harmonic transition-state theory on rev-vdW-DF2 gives Si$_{2}$H$_{6}$* → SiH$_{3}$SiH$_{2}$* + H* on the Si-terminated NbSi$_{2}$(10-12) surface with 7.8 CH$_{3}$/nm² preadsorbed (supercell area of 1.53 nm²) (remark: this method missed its lab check on clean surfaces' barriers; the surface itself rearranges; the layer rearranges into a higher form than its reference, and a lower one may exist; may include a further rebuilding of the surface; only an estimate, as no saddle converged) a log10 of the reverse rate constant in s⁻¹ at 300 °C, per site at unit coverages of 5.1. r2SCAN+rVV10//rev-vdW-DF2 predicts that the reaction of adsorbed 1,5-cyclooctadiene with adsorbed O to give cyclo[CH$_{2}$CH$_{2}$CHCHCH$_{2}$CHCHCH]* and OH* on Rh(100) (cod: 1,5-cyclooctadiene) (remark: not checked against measurements) has a surface reaction energy ΔE, each adsorbate in its own cell of -0.62 eV. r2SCAN predicts that an extra Rh atom in borophosphosilicate glass with three B and two P to 14 Si (charge +3, Fermi level at mid-gap, mean over cells' lowest sites) (remark: not checked against measurements; the glass is a bond-switching model) has an E$_{sol}$ vs. bulk Rh of 9.26 eV and a solution energy relative to an isolated Rh atom of 3.85 eV. r2SCAN+rVV10 predicts that the band of the O-H stretch of OH bonded to three Y (one mode per cell) at the reacting site before the step O-H* + SiMe3(NMe2) → O-SiMe3* + HNMe2 on hydroxylated bixbyite-type Y$_{2}$O$_{3}$(111) (3.1 bridging OH nm⁻²) (1.9 nm² surface cell) has a d$_{avg}$ of the bonds involved in the stretching mode of 0.961 Å and a k$_{∥}$ (Cartesian, interatomic, along the bond) of 50.1 eV/Å². HISS predicts that interstitial H near the interface of HfO2 on In-terminated InAs(001) (1.8 Å into the InAs from interface 1, the upper cation-terminated (001) face of InAs against HfO2, bonded to 1 O at charge +1, bonded to 1 In at charge -1) (remark: one site in one model; its depth differs with its charge; the same calculation in HSE06 missed its lab check) has an effective Hubbard correlation energy U of the defect at charge 0 of -2.18 eV. optB88-vdW//rev-vdW-DF2 predicts that the elementary step cyclo[C(CH$_{2}$CH$_{3}$)(SiCl$_{2}$)CHCHCHCH]* → cyclo[C(CH$_{2}$CH$_{3}$)(SiCl)CHCHCHCH]* + Cl* on NiSi(010) with mixed Ni/Si termination (lattice setting b < a < c) (remark: the same calculation in rev-vdW-DF2 missed its lab check; the saddle has no imaginary mode on a rigid slab) has an activation energy from the adsorbed reactant of 0.34 eV. optB88-vdW on rev-vdW-DF2 geometries gives an ordered monolayer of the thiol C11H22S (R-SH → RS* + ½ H2, R = undec-10-enyl) on clean Ni(111) (molecular coverage 4.81 nm⁻², 1 per periodic cell) (remark: not checked against measurements) an energy change per molecule on reaction of the gas with the uncoated surface (negative if energy is released) of -2.75 eV. transition-state theory on HSE06-D3(BJ)//r2SCAN+rVV10 predicts that the reaction Te(C2H5)2(g) → TeC2H5* + C2H5* (dissociative adsorption; TeC2H5 goes to the Ga atom and C2H5 to the As atom) at two bonded surface atoms (bare Ga and bare As) on bare GaAs(110) (1.35 nm² supercell) (remark: r2SCAN+rVV10 missed its lab check on barriers) has a log10[k(400 °C)/s⁻¹], starting from the adsorbed state of -1.1, a log10[k(550 °C)/s⁻¹], starting from the adsorbed state of 1.6 and a log10[k(700 °C)/s⁻¹], starting from the adsorbed state of 3.4. PBE0-D3(BJ)/SMD//B3LYP-D4 gives aqueous-phase scission of the germanium–silicon bond in Ge(OH)$_{3}$-SiH$_{3}$ (a molecular model for SiGe) by the NH$_{2}$O⁻ ion (3 additional explicit H₂O, etchant at 1 mol L⁻¹, associative reaction path) (remark: this method missed its lab check) a product-complex free energy at 25 °C, referenced to the free reactants of -15.9 kJ mol⁻¹. r2SCAN ΔSCF gives an In atom (with a share of the trapped electrons; neighbours O at 2.08, 2.15, 2.24, 2.41 and 2.48 Å; nearest metal Ga at 2.58 Å; 1.77 Å from the defect) at an O vacancy with one H 4.2 Å away (charge -1; as H on metal; the missing O was bonded to 1 In and 3 Zn; the metals nearest to the vacant site are Ga at 1.5 Å, In at 1.8 Å, Zn at 2.5 Å, Zn at 2.6 Å and Zn at 3.3 Å) in amorphous In-Ga-Zn-O (In:Ga:Zn = 1:1:4) (remark: not checked against measurements; a learned potential made the glass; metals trap two of the electrons, and in HSE06 such forms are almost never as stable as charge +1; without the cell's charged background, about 0.2 eV higher per unit of positive charge) a core-electron binding energy shift ΔCEBE of In 3d from the In mean in the defect-free film of -0.53 eV. PBE0-D3(BJ)/SMD//B3LYP-D4 predicts that the Si(OH)$_{3}$-C$_{2}$H$_{5}$ cluster (modelling a low-k film, as deposited or after a plasma) undergoing H$_{3}$O⁺-assisted hydrolysis of its Si-C bond in water (dissociative route in 1 M etchant with 3 extra explicit solvent waters) (remark: this method missed its lab check; no saddle was found, so a constrained structure stands in for it; probably too high, as the hydronium must stay beside the bond) has a Gibbs free energy change ΔG on going from the separated reactants to the second TS (Si–O bond formation) at 25 °C of 142.9 kJ mol⁻¹. r2SCAN+rVV10 predicts that wurtzite GaN co-doped with Mg (16.7% of cation sites) and Hf (16.7% of cation sites) ((0001) film with ε$_{xx}$ = ε$_{yy}$ = +2% in the film plane, one Ga$_{32}$Mg$_{8}$Hf$_{8}$N$_{48}$ SQS supercell, all dipoles reversed together via the layered hexagonal structure) has a mean anion travel with respect to the cation sublattice of 1.107 Å and an effective anion charge averaged over the switching path of -3.08 e. RPBE on rescaled r2SCAN geometries predicts that a free-standing (100) nanofilm (thickness 1.1 nm) of cubic CoSi in No. 198 (20-atomic-layer slab, both surfaces Co/Si-terminated and cut 0.87 Å above the next Co/Si layer, ordered N adlayer on the top surface at 5.2 atoms/nm²) (remark: not checked against measurements) has a [E(slab + n N) − E(slab) − (n/2) E(N$_{2}$)]/n without ZPE of 0.47 eV. r2SCAN predicts that an extra S atom in amorphous Ta2N (in one cell, at the highest saddle of the easiest endless path, with nearby atoms Ta 2.23, Ta 2.26, Ta 2.30, Ta 2.53, Ta 2.68 Å away) (remark: a learned potential made the glass; no mode is imaginary here, as the unstable one also moves the host) has a lowest of the three S vibrational frequencies with host atoms fixed of 236 cm^-1, a rigid-host ν$_{vib}$(S) for the middle of the three modes of 299 cm^-1 and a sulfur vibrational wavenumber in the fixed host (highest of three modes) of 572 cm^-1. rev-vdW-DF2 gives solid Sc(C12H24N3)3 (C12H24N3 has SMILES CC(C)N=C([N-]C(C)C)N1CCCCC1) (molecular crystal, SG P-1, 2 f.u./primitive cell, hypothetical packing modeled on the Ce analog) (remark: this method missed its lab check on differences between like compounds; this functional's sublimation energies depend on the pseudopotentials) a sublimation energy at 0 K without ZPE of 178.4 kJ mol⁻¹, an enthalpy of sublimation at 298 K, estimated as the static sublimation energy minus 2RT of 173.4 kJ mol⁻¹, a crystal dissociation energy into unrelaxed monomers of 190.6 kJ mol⁻¹ and an energy change on relaxing an isolated molecule from its crystal geometry of -12.2 kJ mol⁻¹. r2SCAN predicts that a substitutional beryllium impurity in cubic Ta in No. 229 has a partial charge on beryllium from Bader analysis of 0.06 e, a magnetic moment on the Be atom of 0 μ_B, a relaxation volume of -6.6 Å3 and a shortest beryllium-tantalum distance of 2.81 Å.